w-BN in P63mc
functional: GW (G0W0@PBE)
theoretical energy band gap: 6.73 eV
observed: BN (hexagonal, P63/mmc): band gap = 6.4 eV (approximate)

InBN₂ in P4̄m2, no. 115, biaxially strained by -1% in the (001) plane
functional: GGA-PBE
theoretical energy band gap: 0.64 eV

burnt lime
functional: GW (G0W0@PBE)
theoretical energy band gap: 5.94 eV
observed: band gap = 7.03 eV

IrCuAl₂ in P6̄m2, no. 187
functional: DFT-LDA
theoretical energy band gap: 0.00 eV